Calculated properties

ordered Zn$_{1.5}$Hg$_{0.5}$WO$_4$ (P1) (+1.2% uniaxial strain along [001]) was studied in DFT-PBEsol, where its cell volume per atom equals 13.9 Å3/atom. Within DFT (LDA), RbCdP (P-6m2) is found to have a cell volume per atom of 27.7 Å3/atom. Within DFT-r2SCAN, RbCaH$_2$F (P4/mmm) is found to have a cell volume per atom of 18.0 Å3/atom. Within r2SCAN+D3(BJ), ordered Zr$_{0.5}$Ti$_{0.5}$Te$_2$ (P2/m) is found to have a cell volume per atom of 28.8 Å3/atom.